{"formula": "Sb2Te3", "case": "recoiling Sb atom, tetradymite structure, 6-fold coordinated by Te, 140-atom supercell at 0 K, r2SCAN+rVV10 lattice constants, recoil ~3° from [000-1] and 49° from a bond direction, impact parameter 2.3 Å with the Sb atom 4.0 Å ahead, single trajectory at 5.76 eV recoil energy", "xc": "RPBE on r2SCAN geometries", "remark": "not checked against measurements", "max. PE over trajectory frames (perfect lattice taken as zero) [eV]": 4.69}
{"formula": "BN", "case": "recoiling N atom, h-BN structure, bonded to 3 B, 192-atom cell, 0 K, r2SCAN+rVV10 lattice parameters, PKA direction [1 -0.27 -0.73 -0.74] in four-index notation, 64° off-bond, 0.7 Å impact parameter on the B atom 4.0 Å ahead, individual trajectory, recoil energy 29.7 eV", "xc": "HSE06 on r2SCAN geometries", "remark": "not checked against measurements", "max. PE over trajectory frames (perfect lattice taken as zero) [eV]": 23.49}
{"formula": "HfO2", "case": "recoiling Hf atom, P2₁/c baddeleyite, a < b < c, β = 99°, CN = 7 (O), 192-atom box at 0 K, primary knock-on aimed ~3° off [-100], 46° from any bond direction, straight-line track 0.9 Å from the O atom lying 3.4 Å ahead, E_PKA = 46.9 eV, single trajectory", "xc": "DFT (r2SCAN)", "remark": "not checked against measurements", "max. PE over trajectory frames (perfect lattice taken as zero) [eV]": 30.92}
{"formula": "InGaAs2", "case": "recoiling As atom, CuAu-ordered zinc blende structure, bonded to 2 Ga and 2 In, 144-atom cell at 0 K, kicked along [-1 0.25 0.08], 41° from pointing at a bonded neighbour, on a line that passes 1.6 Å from the Ga atom 1.9 Å ahead, one trajectory after a recoil of 17.2 eV", "xc": "r2SCAN molecular dynamics", "potential energy increase ΔU with respect to the ideal lattice after 60.73 fs [eV]": 9.31, "potential energy increase ΔU with respect to the ideal lattice after 88.75 fs [eV]": 10.24, "potential energy increase ΔU with respect to the ideal lattice after 135.74 fs [eV]": 11.76, "potential energy increase ΔU with respect to the ideal lattice after 203.97 fs [eV]": 13.76, "potential energy increase ΔU with respect to the ideal lattice after 305.68 fs [eV]": 10.37, "potential energy increase ΔU with respect to the ideal lattice after 452.74 fs [eV]": 10.18}
{"formula": "InGaZnO4", "case": "recoiling O atom, layered, Ga/Zn-ordered structure, axes b < a < c, bonded to 1 Ga and 3 In, 182-atom cell at 0 K, kicked along [-1 0.76 0.51], 20° from pointing at a bonded neighbour, on a line that passes 0.8 Å from the In atom 2.1 Å ahead, one trajectory after a recoil of 29.7 eV", "xc": "HSE06 on r2SCAN geometries", "remark": "not checked against measurements; may be off, as a trajectory didn't conserve energy well; may depend on the k-points and the cell's size", "max. PE over trajectory frames (perfect lattice taken as zero) [eV]": 20.87}
{"formula": "WS2", "case": "recoiling S atom, 2H, 3-fold W-coordinated PKA, 150 atoms, T = 0 K, r2SCAN+rVV10 lattice constants, PKA direction [-0.11 -0.89 1 -0.55] at 104° to a bond, impact parameter 1.1 Å on the S atom 4.7 Å ahead, one run, E_PKA = 15.7 eV", "xc": "r2SCAN molecular dynamics", "potential energy increase ΔU with respect to the ideal lattice after 40.21 fs [eV]": 11.51, "potential energy increase ΔU with respect to the ideal lattice after 58.05 fs [eV]": 11.40, "potential energy increase ΔU with respect to the ideal lattice after 88.18 fs [eV]": 10.25, "potential energy increase ΔU with respect to the ideal lattice after 131.73 fs [eV]": 12.20, "potential energy increase ΔU with respect to the ideal lattice after 201.05 fs [eV]": 11.76, "potential energy increase ΔU with respect to the ideal lattice after 294.48 fs [eV]": 10.45}
{"formula": "InP", "sg": "F-43m, #216", "case": "recoiling P atom, E_PKA = 10.9 eV, single run, coordination 4 In, 144-atom box, 0 K, recoil angle ≈3° to [100] and 52° to a PKA-to-neighbor bond vector, impact parameter b = 1.9 Å for In 4.5 Å ahead", "xc": "PBEsol on r2SCAN geometries", "remark": "not checked against measurements", "max. PE over trajectory frames (perfect lattice taken as zero) [eV]": 8.23}
{"formula": "AlAs", "sg": "F-43m, #216", "case": "recoiling Al atom, primary knock-on atom with 4 bonds to As, initial kinetic energy 9.95 eV, directed along [0.34 0.92 -1], 49° from head-on with a bonded neighbor, aimed 1.0 Å wide of the Al atom 3.9 Å ahead, one 144-atom simulation at 0 K", "xc": "PBEsol on r2SCAN geometries", "remark": "not checked against measurements", "max. PE over trajectory frames (perfect lattice taken as zero) [eV]": 7.26}
{"formula": "Si2N2O", "case": "recoiling N atom, sinoite-type, a > b > c, coordinated by 3 Si, 200-atom cell, T = 0 K, initial velocity along [0.24 -0.08 -1], 35° from a bond vector toward a neighbor, aimed to miss the Si atom 1.4 Å ahead by 1.0 Å, one run at a recoil energy of 20.6 eV", "xc": "PBEsol on r2SCAN geometries", "remark": "not checked against measurements", "max. PE over trajectory frames (perfect lattice taken as zero) [eV]": 15.91}
{"formula": "Si3N4", "case": "recoiling Si atom, β-Si3N4 structure, bonded to 4 N, 182-atom cell at 0 K, kicked along [-0.54 0.06 0.49 -1], 34° from pointing at a bonded neighbour, on a line that passes 0.3 Å from the Si atom 3.0 Å ahead, one trajectory after a recoil of 97.2 eV", "xc": "HSE06 on r2SCAN geometries", "remark": "not checked against measurements", "max. PE over trajectory frames (perfect lattice taken as zero) [eV]": 71.98}
{"formula": "AlSb", "sg": "F-43m, #216", "case": "recoiling Al atom, PKA coordinated by 4 Sb, 144-atom supercell, 0 K, recoil direction [-1 0.15 0.55], 46° from the direction to a bonded neighbor, impact parameter 1.2 Å with the Sb atom 5.0 Å ahead, single trajectory, PKA energy 20.6 eV", "xc": "r2SCAN molecular dynamics", "potential energy increase ΔU with respect to the ideal lattice after 36.29 fs [eV]": 14.46, "potential energy increase ΔU with respect to the ideal lattice after 54.05 fs [eV]": 7.17, "potential energy increase ΔU with respect to the ideal lattice after 82.38 fs [eV]": 11.59, "potential energy increase ΔU with respect to the ideal lattice after 122.63 fs [eV]": 12.55, "potential energy increase ΔU with respect to the ideal lattice after 182.13 fs [eV]": 15.32, "potential energy increase ΔU with respect to the ideal lattice after 274.01 fs [eV]": 14.75}